With r²SCAN+rVV10, we obtain for LaSb3S6 (P21/m) a S 3p orbital occupancy per atom of 4.6 and a centroid of the occupied S 3p PDOS (E_VBM = 0) of -2.57 eV.
Calculations on cobaltous iodate (P21) with DFT-r2SCAN yield a heat of formation of -0.52 eV per atom. Experiment gives Co(IO3)2 (phase not stated) a formation enthalpy of -520.2 kJ/mol, or -0.5991 eV/atom (298.15 K).
Calculations on Ca2Pt3Ga4Si (P-4m2) with DFT-r2SCAN yield an Im ε_inter at ħω = 3 eV of 7.7 and an Im ε_inter at ħω = 5 eV of 6.7.
With DFT-r2SCAN, we obtain for Sc3Te2Se (C2/m) a volume-normalised absorption cross-section of a small spherical particle in water over 400–700 nm of 19 μm²/μm³ and a volume-normalised absorption cross-section of a small spherical particle in water over 700–1350 nm of 12 μm²/μm³.
With r²SCAN+rVV10, we obtain for TlBiOSe (P4/nmm) an effective mass of electrons in the (001) plane of 0.18 m₀ and an effective electron mass in the c direction of 0.29 m₀.
Calculations on Mn2Cr(PO4)3 (C2/c) with r²SCAN+U shifted to the HSE06 gap yield a static refractive index n(0) of 1.88, an optical dielectric constant of 3.53, an index of refraction n for 589 nm light of 1.97, a long-wavelength birefringence of 0.073, a birefringence at 589 nm of 0.077 and a photon energy at which the direct absorption coefficient reaches 1 μm⁻¹ of 2.75 eV.
With r²SCAN+rVV10, we obtain for Gd6FeBi2 (P-62m) an average interband ε₂ between 800 and 2500 nm of 21.
With DFT-r2SCAN, we obtain for Ba4InSn (C2/c) an EFG tensor eigenvalue V_zz for In of 16.3 ×10²¹ V/m², an In-site field-gradient asymmetry parameter of 0.25, a magnitude of e²qQ/h at the In site of 305 MHz, a highest In NQR frequency of 50.5 MHz, an EFG tensor eigenvalue V_zz for Sn of 13.1 ×10²¹ V/m² and a Sn-site field-gradient asymmetry parameter of 0.24.
With DFT-r2SCAN, we obtain for Ba4LuPt3O12 (C2/m) an average Ba Bader charge of 1.62 e, an average Lu Bader charge of 2.18 e, an average Pt Bader charge of 1.58 e and an average O Bader charge of -1.12 e.
Calculations on Ca2RhPt3Ge4 (P-4m2) with DFT-r2SCAN yield a ħω_p (intraband, unscreened) of 4.29 eV, a minimum Drude plasma frequency over polarization directions of 2.09 eV, a lowest-energy plasmon of 15.05 eV, a plasmonic figure of merit −ε′/ε″ at 633 nm of 0.41, an opaque-surface solar absorptance α_sol of 38 % and a visible transmittance T_vis at a film thickness of 10 nm of 31 %.
With DFT-r2SCAN, we obtain for Sc5Pd2Pt5 (C2/m) a volume-normalised absorption cross-section of a small spherical particle in water over 400–700 nm of 23 μm²/μm³ and a volume-normalised absorption cross-section of a small spherical particle in water over 700–1350 nm of 5.6 μm²/μm³.
Calculations on Na3IBr2 (Immm) with r²SCAN+rVV10 yield an average Na Bader charge of 0.87 e, an average I Bader charge of -0.85 e and an average Br Bader charge of -0.88 e.